First-principles data

At the r2SCAN+rVV10 level, CuGaICl3 in P1 shows a mean Bader basin volume V_Bader of Cu of 15.3 Å³, a mean Bader basin volume V_Bader of Ga of 12.2 Å³, a mean Bader basin volume V_Bader of I of 43.1 Å³ and a mean Bader basin volume V_Bader of Cl of 30.8 Å³.
At the r2SCAN+U level, Na2LiCeCl6 in P21/c shows a nearest-neighbour Li–Cl distance of 2.53 Å, a nearest-neighbour Ce–Cl distance of 2.75 Å and a nearest-neighbour Na–Cl distance of 2.82 Å.
According to r²SCAN, Ag5SiO4 in Pnnm has a hole effective mass along the c axis of 1.5 m_e, a hole effective mass along [010] of 1.9 m_e and an a-axis hole effective mass of 2.6 m_e.
At the r²SCAN level, CuAuSe2S2 in P21/m shows an energy above the convex hull of 42 meV per atom, a cohesive energy of 3.15 eV atom⁻¹, a crystallographic density D_x of 6.37 g cm⁻³ and an E_form (SOC) of -0.104 eV atom⁻¹.
At the r²SCAN level, YMg6Ni6 in Immm shows an imaginary part of the interband dielectric function at 0.5 eV of 86, an imaginary part of the interband dielectric function at 0.75 eV of 48, an imaginary part of the interband dielectric function at 1 eV of 35, an imaginary part of the interband dielectric function at 1.25 eV of 29, an imaginary part of the interband dielectric function at 1.5 eV of 27 and an imaginary part of the interband dielectric function at 2 eV of 14.
According to r²SCAN, CeZnIn in P63/mmc has a mean Bader charge on cerium atoms of 1.32 e, a mean Bader charge on zinc atoms of -0.49 e and a mean Bader charge on indium atoms of -0.83 e.
At the r2SCAN+rVV10 shifted to the HSE06 gap level, C15H9NO3 in P21 shows a theoretical absorption onset relative to the band gap of 0.04 eV, a direct absorption edge (α = 10 μm⁻¹) of 2.85 eV, an optical absorption coefficient for vertical transitions at a wavelength of 589 nm of 0.00 per μm and a η_max of an ideal 0.5 μm thick solar cell (direct transitions only) of 8.4 %.
According to r²SCAN, Y2MgSn2 in Immm has an yttrium 4d occupation number per atom of 2.2, an occupied Y 4d band center relative to the Fermi level of -1.74 eV, a tin 5s occupation number per atom of 1.4, an occupied Sn 5s band center relative to the Fermi level of -7.71 eV, a tin 5p occupation number per atom of 3.3 and an occupied Sn 5p band center relative to the Fermi level of -2.50 eV.
At the HSE level, Cu2MnCr3O8 in R-3m shows a max. abs. magnetic moment per Mn atom (within atomic spheres) of 2.92 μ_B, a max. abs. magnetic moment per Cr atom (within atomic spheres) of 2.46 μ_B and a max. abs. magnetic moment per Cu atom (within atomic spheres) of 0.48 μ_B.
At the r²SCAN level, Ta6Mo2Os in C2/m shows a nearest-neighbour Ta–Mo distance of 2.74 Å and a nearest-neighbour Ta–Os distance of 2.76 Å.
According to r²SCAN, Sc2HfNbN4 in P2/m has a magnitude of the Nb quadrupole coupling constant of 11.6 MHz and a max. NQR freq. (Nb) of 1.81 MHz.
According to r2SCAN+U, InGaTiF6 in C2 has an effective mass of electrons of 15.00 m_e.